Compound, Space group, System, Functional, Remark, Result
MgMn2Zn3S2Se4, Cm, -, DFT (r2SCAN), -, directionally averaged hole effective mass (harmonic mean) 0.448 m₀; largest on-site spin moment 4.402 μ_B
WPt7, Fm-3m, -, DFT (r2SCAN), doubtful, average DOS within approximately ±0.2 eV of the Fermi level 1.268 states/eV per atom
GeSc6Se2Te3, C2/m, -, DFT (PBEsol), -, mean atomic volume 22 Å3/atom
Al3CuIr3, R3m, "(10-10) biaxial strain, ε_∥ = -3.6%, ε_⊥ = 0", DFT (r2SCAN), -, mean NN distance 2.508 angstrom; minimum first-shell distance around Al 2.448 angstrom; maximum first-shell bond length around aluminum 2.753 angstrom
Ba2BiLi2Sb, Imma, -, GW (G0W0 from r2SCAN), -, computed electronic band gap 0.8 eV
Cu2Ru3Ti2W, P4mm, in the Ta2Ti2WRu3 lattice, DFT (PBEsol), doubtful, elastic constant C12 53.62 GPa
AlCaIn2Mg, I-4m2, -, hybrid DFT (HSE06), doubtful: it includes the strain energy of another functional's geometry, ΔE_f -0.3 eV per atom
CaGaIrSn, Cmc21, P = 2 GPa, r2SCAN+SOC, -, average DOS within approximately ±0.2 eV of the Fermi level 0.440 states/eV per atom